## Cs2Rb6KF [P1]
DFT-HSE06 results
calculated band gap: 0.00 eV

## Eu2B5O9(OH)·H2O [P1]
DFT-r2SCAN results
volume: 9.9 A^3/atom

## MgZn2-type YRe2
DFT-r2SCAN results
volume: 18.6 A^3/atom

## Cs2Cd3Te4 [Ibam]
r²SCAN+rVV10 shifted to the HSE06 gap results
calculated optical absorption onset relative to E_g: 0.11 eV
absorption threshold for vertical transitions at α = 10 μm⁻¹: 3.31 eV
589 nm absorption coefficient due to k-conserving transitions: 0.00 per μm
ideal solar cell efficiency for a 0.5 μm thick absorber with direct absorption only: 10.6 %

## Zr2PI2 [P-3m1]
r²SCAN+rVV10 results
average imaginary part of the interband relative permittivity (800–2500 nm): 6.3

## Na3RhCl6 [P-31c]
DFT-r2SCAN results
electron effective mass: 5.00 m₀

## Nd2MgNi2 [P4/mbm]
DFT-r2SCAN results
ε″ (interband, 0.5 eV): 83
ε″ (interband, 0.75 eV): 59
ε″ (interband, 1 eV): 43
ε″ (interband, 1.25 eV): 34
ε″ (interband, 1.5 eV): 29
ε″ (interband, 2 eV): 21

## Cs3Ho3PuS8 [R-3m]
r²SCAN+rVV10 results
electron effective mass: 9.90 m₀

## AgAuZn [Imm2]
DFT-r2SCAN results
number of electrons in occupied 4d states per Ag atom: 9.9
occupied Ag 4d band center relative to the Fermi level: -5.05 eV
number of electrons in occupied 5d states per Au atom: 9.8
occupied Au 5d band center relative to the Fermi level: -4.79 eV
number of electrons in occupied 3d states per Zn atom: 10
occupied Zn 3d band center relative to the Fermi level: -7.82 eV

## half-Heusler MgNiBi
DFT-r2SCAN results
DOS at E_F: 0.48 per eV per atom

## Sr2Pd3Ge5 [Ibam]
DFT-r2SCAN results
volume: 19.9 A^3/atom

## BaAl3Ge3 [Pm-3n]
DFT-r2SCAN results
volume-specific absorption cross-section σ_abs/V of a small sphere in H₂O (400–700 nm): 7.5 μm²/μm³
volume-specific absorption cross-section σ_abs/V of a small sphere in H₂O (700–1350 nm): 7.4 μm²/μm³

## RbSb2(PO4)(SO4)2 [P-1]
DFT-r2SCAN results
electron effective mass at 17° from the a axis: 0.67 m₀
electron effective mass at 14° from [1−11]: 2.9 m₀
electron effective mass at 13° from [1−1−1]: 11 m₀

## Y8Pd2Zn [C2/m]
DFT-r2SCAN results
electric field gradient (EFG) V_zz at palladium nuclei: -11.2 ×10²¹ V/m²
asymmetry parameter η of the Pd EFG tensor: 0.44
absolute value of eQV_zz/h at the palladium nucleus: 179 MHz
frequency of the uppermost Pd NQR line: 51.8 MHz
electric field gradient (EFG) V_zz at zinc nuclei: 1.13 ×10²¹ V/m²
asymmetry parameter η of the Zn EFG tensor: 0.86

## SrScGa4 [P6/mmm]
DFT-r2SCAN results
Bader volume averaged over Sr sites: 20.9 Å^3
Bader volume averaged over Sc sites: 12.7 Å^3
Bader volume averaged over Ga sites: 24.4 Å^3

## Sc4Ir2Al [R-3m]
DFT-r2SCAN results
density of states at the Fermi energy including spin-orbit interaction: 0.52 per eV per atom
atomisation energy per atom including spin-orbit effects: 5.46 eV per atom